Calculated properties

pristine NiAl(110), surface Al atom (bonded to 6 Ni and 4 Al, and to O of the adsorbate; 0.1 Å above the adsorbate-free surface's top heavy atom; one of 2 alike) beside reacted CO2 (split into O (on Al and Ni) and CO (on Ni)), coverage 1.08 per nm²; r2SCAN+rVV10 (remark: other products may be lower); shortest Al-Ni bond distance 2.48 Å; longest Al–Ni bond 2.64 Å; length of the shortest aluminum–aluminum bond 2.84 Å; longest Al-Al bond distance 2.96 Å; d(Al–O_ads) 1.80 Å